DFT results

MgO (magnesia), Sc_Mg–B_Mg center, charge -1, spin 1/2, about Cs symmetry, nucleus: O with 5 Mg at 1.96 to 2.06 Å, 2.73 Å from the atom with the most spin, mean of 2 alike by HSE06 => p-orbital spin population in the atom's PAW sphere 0.021 electrons